Computed values

crystal	system	functional	remark	result
C at the bcc Mo Σ17 (530)[001] symmetric tilt grain boundary	most stable site, solute coverage of 1 atom per 0.87 nm²	r2SCAN meta-GGA	-	shortest C-Mo distance from the solute 2.13 Å; Bader charge of the C solute -1.47 e; Voronoi volume of the C solute 10.5 Å³
isolated neutral H–Mg diatomic system	lowest state found, V(r)/(Z_1Z_2e²/4πε_0r)	scalar-relativistic r2SCAN	not checked against measurements	screening function (0.05 Å apart) 0.735; screening function (0.07 Å apart) 0.665; screening function (0.1 Å apart) 0.577; screening function (0.125 Å apart) 0.514; screening function (0.15 Å apart) 0.457; screening function (0.2 Å apart) 0.362
N on O's site in amorphous In-Ga-Zn oxide (In:Ga:Zn = 1:2:1)	at an O site originally bonded to Zn at 1.87 Å, Zn at 1.91 Å, In at 1.99 Å	HISS	a learned potential made the glass; not checked against measurements, and a related check on crystals missed; a single hole may be bound too weakly; one site in one model; includes a lasting rearrangement of the glass	transition level below conduction band (+1/0) 1.66 eV; transition level below conduction band (0/-1) 0.85 eV; transition level above valence band (+1/0) 2.16 eV; transition level above valence band (0/-1) 2.97 eV
rutile SnO2	Al_Sn-Sb_Sn associate, charge state 0	r2SCAN meta-GGA	-	Bader charge of Sn (one atom 4.7 Å from the defect's centre) 2.56 e; Bader charge of Sn (one atom 4.9 Å from the defect's centre) 2.56 e